First-principles data

| formula | symmetry | case | theory | calculated widest gap near the Fermi level [eV] | calculated gap between filled and empty levels [eV] |
|---|---|---|---|---|---|
| BaAl2Ti2O8 | P-3 | neutral O vacancy (3-fold site), 26-atom cell | DD-RSH-CAM | 4.893 | 4.893 |